Calculated properties

Crystal & System & Method & Remark & Result \\
\hline
B1 LaP & - & DFT-PBEsol & without LO-TO splitting & top optical phonon 166 cm-1 \\
beta-Si$_3$N$_4$ & biaxial ε$_∥$ = +2%, (0001) plane & DFT-PBEsol & - & strain normal to the (0001) plane -0.753 % \\